C54 TiSi2(001) with 7.6 N atoms per nm², deposited at random and annealed, mean of 2 samples, 157 Å² surface cell, with a the shortest axis and c the longest | r2SCAN meta-GGA (remark: the bare face reconstructs in this cell) | mean Si-N nearest-neighbour distance for bonds between added atoms and the substrate 1.73 Å | mean Ti-N nearest-neighbour distance for bonds between added atoms and the substrate 2.15 Å